First-principles data

NiAl (space group Pmmn) / r²SCAN / mean Bader charge (Ni): -1.84 e / mean Bader charge (Al): 1.84 e
orthorhombic TiNb₂Ir (space group Ama2, orthorhombic) / r²SCAN / mean Bader charge (Ti): 1.20 e / mean Bader charge (Nb): 0.62 e / mean Bader charge (Ir): -2.43 e
C5H10ClN3 (space group P212121) / r2SCAN+rVV10 / mean Bader charge (C): 0.30 e / mean Bader charge (H): 0.21 e / mean Bader charge (N): -0.94 e / mean Bader charge (Cl): -0.78 e
monoclinic silver disilicate (space group P2₁, monoclinic) / r²SCAN / mean Bader charge (Ag): 0.61 e / mean Bader charge (Si): 3.30 e / mean Bader charge (O): -1.47 e
cubic MgCoRuGe (space group F-43m, cubic) / r²SCAN / mean Bader charge (Mg): 1.60 e / mean Bader charge (Co): -0.36 e / mean Bader charge (Ru): -1.12 e / mean Bader charge (Ge): -0.12 e
ScRhGa2 (space group Cmcm) / r²SCAN / mean Bader charge (Sc): 1.61 e / mean Bader charge (Rh): -1.35 e / mean Bader charge (Ga): -0.13 e
hexagonal YNi₃Al₂ (space group P6/mmm, hexagonal) / r²SCAN / mean Bader charge (Y): 1.68 e / mean Bader charge (Ni): -1.56 e / mean Bader charge (Al): 1.50 e
monoclinic CdAl₂I₈ (space group C2/m, monoclinic) / r2SCAN+rVV10 / mean Bader charge (Cd): 0.91 e / mean Bader charge (Al): 2.19 e / mean Bader charge (I): -0.66 e